Calculated properties

We ran r²SCAN+rVV10 on the ligand transfer F* + NbCl5 → Cl* + NbFCl4, which hands Cl to a top Al atom (originally bonded to 3 O and 3 F) on fluorinated α-Al2O3(0001), with 15.3 F per nm² (1.37 nm² cell) (remark: a surface atom is also pulled from its site; the product has a lower form) and found that its zero-point correction to the reaction energy (from the separated reactants to the separated products) is -0.03 eV.